Computed values

When an O atom (neighbours Ga at 1.84 Å (which has 4 O), Ga at 1.91 Å (5 O), Zn at 2.09 Å (4 O), In at 2.65 Å (6 O); 2.54 Å from the defect) at interstitial H (charge -1; as H on metal; nearest metals Zn at 1.8 Å, Zn at 2.0 Å, Ga at 2.0 Å, Ga at 2.8 Å and Zn at 3.1 Å) in amorphous InGaZnO4 quenched at 3 K/ps is calculated with r2SCAN ΔSCF (remark: not checked against measurements; a learned potential made the glass; usually not the lowest form at this charge; without the cell's charged background, about 0.2 eV higher per unit of positive charge), the O 1s chemical shift in binding energy, referenced to the average of all O sites in the defect-free film is -0.51 eV.